Calculated properties

PET-OMAD-S (machine-learned potential) gives Hf<sub>11</sub>Ru (Immm, orthorhombic) an energy of formation of -0.08 eV per atom.
rev-vdW-DF2 gives K<sub>2</sub>CuAgHf<sub>2</sub>Se<sub>6</sub> (Amm2, orthorhombic) an energy of formation of -1.08 eV per atom.
PBEsol predicts that CaCdMo<sub>2</sub>O<sub>8</sub> (I-4, tetragonal) has an energy of formation of -2.21 eV per atom.
LDA predicts that Fe<sub>3</sub>Al<sub>2</sub>Si (P-3m1, trigonal) (remark: doubtful: it includes the strain energy of another functional's geometry) has an energy of formation of -0.46 eV per atom.
r2SCAN gives Rh<sub>2</sub>MnSe<sub>6</sub> (C2/m, monoclinic) (remark: doubtful: it includes the strain energy of another functional's geometry) an energy of formation of -0.48 eV per atom.
PET-OMat-S (machine-learned potential) gives MgIrLi<sub>2</sub> (I4/mmm, tetragonal) an energy of formation of -0.13 eV per atom.
rev-vdW-DF2 predicts that MoWS<sub>2</sub>Te<sub>2</sub> (P-6m2, hexagonal) has an energy of formation of -0.53 eV per atom.
r2SCAN gives Na2H4InO4I (P4/nmm) an energy of formation of -1.40 eV per atom.
r2SCAN predicts that SrPd<sub>4</sub>O<sub>8</sub> (R-3m, rhombohedral) (remark: doubtful: the cells may be in different spin or electronic states, so their differences needn't come from the stated change) has an energy of formation of -0.88 eV per atom.
GAM gives AgTlMnTe2 (F222) (remark: doubtful: it includes the strain energy of another functional's geometry) an energy of formation of -0.10 eV per atom.
LAK gives PtPd<sub>2</sub>In (P4/mmm, tetragonal) an energy of formation of -0.45 eV per atom.
BLYP predicts that PtRuGeSi (Pm, monoclinic) has an energy of formation of -0.33 eV per atom.
r2SCAN gives PtCo<sub>2</sub>PdNi<sub>4</sub> (Pmmm, orthorhombic) (remark: doubtful: it includes the strain energy of another functional's geometry) an energy of formation of -0.02 eV per atom.
HSE06+D3(BJ) gives C<sub>2</sub>H<sub>6</sub>S<sub>6</sub> (P2<sub>1</sub>/c, monoclinic) (remark: doubtful: it includes the strain energy of another functional's geometry) an energy of formation of -0.01 eV per atom.
PBEsol predicts that InAs<sub>2</sub>Al<sub>2</sub>P<sub>5</sub> (C222<sub>1</sub>, orthorhombic) has an energy of formation of -0.10 eV per atom.
r2SCAN gives Ta<sub>8</sub>Ni<sub>3</sub>Pt (I4/m, tetragonal) an energy of formation of -0.30 eV per atom.
rVV10 predicts that C4H12Cl6O4Ta2 (P-1) has an energy of formation of -0.96 eV per atom.
PBEsol predicts that Sr<sub>2</sub>Cu<sub>2</sub>TiSe<sub>5</sub> (C2/m, monoclinic) has an energy of formation of -1.17 eV per atom.
SCAN+rVV10 predicts that CuFePb (P4/nmm) (remark: doubtful: it includes the strain energy of another functional's geometry) has an energy of formation of 0.23 eV per atom.
r2SCAN+rVV10 gives Ta<sub>2</sub>Ni<sub>2</sub>GeSi (Pmc2<sub>1</sub>, orthorhombic) an energy of formation of -0.60 eV per atom.
LAK gives ZrMo<sub>2</sub>SiC<sub>4</sub> (P3m1, trigonal) (remark: doubtful: it includes the strain energy of another functional's geometry) an energy of formation of 0.07 eV per atom.
PET-MAD-S 1.6 (machine-learned potential) gives InGa<sub>3</sub>PBi<sub>3</sub> (Pmm2, orthorhombic) an energy of formation of -0.07 eV per atom.
GAM gives SnVPt2Se8 (P2/m) (remark: doubtful: it includes the strain energy of another functional's geometry) an energy of formation of -0.13 eV per atom.
optPBE-vdW gives Ir<sub>3</sub>Pb<sub>4</sub> (R-3m, rhombohedral) an energy of formation of 0.24 eV per atom.
BEEF-vdW gives Pb<sub>2</sub>CdSnTe<sub>4</sub> (R-3m, rhombohedral) an energy of formation of -0.36 eV per atom.
RPA@r2SCAN predicts that AlIn<sub>2</sub>N<sub>2</sub>P (P3m1, trigonal) has an energy of formation of -0.27 eV per atom.
mBEEF predicts that ScBiRu2O6 (C2/m) (remark: doubtful: it includes the strain energy of another functional's geometry) has an energy of formation of -1.33 eV per atom.
PET-MAD-S 1.6 (machine-learned potential) gives Mg<sub>3</sub>Hg<sub>3</sub>S<sub>2</sub>Te<sub>4</sub> (P3m1, trigonal) an energy of formation of -0.70 eV per atom.
SevenNet-0 (machine-learned potential) predicts that Hg<sub>4</sub>SeS<sub>3</sub> (Cmmm, orthorhombic) has an energy of formation of 0.03 eV per atom.
WC predicts that Sc<sub>3</sub>VO<sub>6</sub> (R3, rhombohedral) (remark: doubtful: it includes the strain energy of another functional's geometry) has an energy of formation of -3.44 eV per atom.
PET-MAD-S 1.6 (machine-learned potential) predicts that La<sub>3</sub>RhZn<sub>3</sub>Sn<sub>2</sub> (P-62m, hexagonal) has an energy of formation of -0.68 eV per atom.
MACE-MPA-0 (machine-learned potential) predicts that PbLa<sub>2</sub>Nb<sub>2</sub>O<sub>9</sub> (I4/mmm, tetragonal) has an energy of formation of -2.87 eV per atom.